Computed values

Crystal; Space group; Case; Theory; Remark; Result
the gas-phase dissociative ionization e⁻ + Zn(MeCp) → Zn⁺ + MeCp + 2 e⁻; -; -; PBE0-D3(BJ)//ωB97X-D3(BJ); not checked against measurements; thermochemical threshold E_th(0 K) 9.88 eV
fluorite CaF2; -; Na substitutional on Ca, most stable geometry for each charge state; DD-r2SCAN; not checked against measurements; "ε(1+/0) − E_v 2.71 eV; shift per unit pressure of the (+1/0) defect level measured from the valence band edge, E_T − E_V -14 meV/GPa; pressure coefficient of the (+1/0) transition level relative to the conduction band, as depth below the CBM 85 meV/GPa"
B3 AlP; -; As substitutional on Al, defect conc. 1E20/cm³, charge 0; HSE06 (partly with r2SCAN force constants) + T-matrix and Boltzmann transport; "the same calculation in r2SCAN missed its lab check; from a small supercell, whose images affect the defect strongly"; "mean defect scattering rate of 1 THz phonons 1.5 ns⁻¹; mean defect scattering rate of 1.5 THz phonons 11 ns⁻¹; mean defect scattering rate of 2 THz phonons 87 ns⁻¹; mean defect scattering rate of 3 THz phonons 220 ns⁻¹; mean defect scattering rate of 4 THz phonons 130 ns⁻¹; mean defect scattering rate of 6 THz phonons 66 ns⁻¹"
bond scission of adsorbed CH3C(CH2)CHC(CH3)CH2O that gives CH3C(CH)CHC(CH3)CH2O* and H* on ruthenium (10-11); -; -; harmonic transition-state theory on rev-vdW-DF2; this method missed its lab check on barriers; "log₁₀ of the forward rate constant k_f (s⁻¹) at 200 °C 9.2; log₁₀ of the forward rate constant k_f (s⁻¹) at 300 °C 9.8; log₁₀ of the forward rate constant k_f (s⁻¹) at 400 °C 10.2; log10(k_rev/s⁻¹) at 300 °C, per site at unit coverages 4.3"
amorphous gallium zinc oxide with an atomic Ga:Zn ratio of 2:1; -; "O atom (neighbours Ga at 1.86 Å (which has 4 O), Ga at 1.93 Å (5 O), Ga at 1.99 Å (4 O); 2.18 Å from the defect) at an O vacancy holding one H (charge -1; as H on metal; the missing O was bonded to 3 Ga; nearest metals Ga at 1.9 Å, Ga at 1.9 Å, Ga at 2.3 Å, Zn at 3.2 Å and Ga at 3.3 Å)"; r2SCAN ΔSCF; "not checked against measurements; a learned potential made the glass; metals trap two of the electrons, and in HSE06 such forms are almost never as stable as charge +1; without the cell's charged background, about 0.2 eV higher per unit of positive charge"; O 1s binding energy relative to the average for oxygen in the defect-free film 0.58 eV
layered hexagonal GaN (layers constrained to be planar) with 33.3% of the cations replaced by Sc atoms that fill adjacent basal planes one after another; -; Ga32Sc16N48 supercell, zero stress; LDA; -; "unit-cell edge length a 3.455 angstrom; unit-cell edge c 4.403 angstrom"
alpha-quartz SiO2; P3221; S on O's site, in its lowest form at each charge; DD-r2SCAN; "the supercell may bias an open shell's anisotropy; not checked against measurements"; "change in formation energy per unit tensile biaxial strain in the (001) plane for charge state +1 with the Fermi level at the valence band maximum -50 meV/%; strain derivative of the defect formation energy for uniaxial stress along [100] (tensile strain positive), charge state +1, E_F at the VBM, minimum over defect orientations -50 meV/%; maximum strain derivative of the defect formation energy over orientations, uniaxial tension along [100], charge state +1, Fermi level at the VBM -4 meV/%"
InGaZnO4; P2/m; Sn on Ga's site next to a vacancy of Ga, Ga and Zn ordered in rows, charge -2, atom: Sn with 5 O at 1.95 to 2.07 Å, part of the defect; r²SCAN; -; QTAIM atomic charge of Sn in the ground state 2.44 e
gaseous NbF5(C2H4); -; name: (ethylene)pentafluoroniobium; ωB97M-V//ωB97X-D3(BJ); -; "proportion of C 2p character in the vertically ionised molecular orbital 82 %; proportion of F 2p character in the vertically ionised molecular orbital 12 %; fraction of the vertically ionized orbital outside the occupied free-atom shells 4 %; RMS radius of the vertically ionized orbital 1.6 angstrom"
a (111) superlattice of perovskite SrTiO3 and LaAlO3; -; 3 and 1 cation planes in turn, stress-free; HSE06 on r2SCAN+rVV10 geometries; not checked against measurements; ΔE_f w.r.t. 0.75 SrTiO3 + 0.25 LaAlO3 (both perovskite) 33.4 meV per formula unit
one Ag atom on a free-standing pristine ZrS2 monolayer with the octahedral 1T structure; -; -; rev-vdW-DF2 on r2SCAN+rVV10 geometries; the same calculation in r2SCAN+rVV10 missed its lab check; maximum binding energy over all sites, relative to the free atom (positive = bound) 1.49 eV
clean (0001) surface of cobalt; -; reaction MoCp2H2 → MoH(C5H5)2* + H* (MoCp2H2 = bis(cyclopentadienyl)dihydridomolybdenum), 0.84 nm² supercell; optB88-vdW//r2SCAN+rVV10; not checked against measurements; ΔE_rxn (separated reactants → adsorbed products, surface annealed) -1.91 eV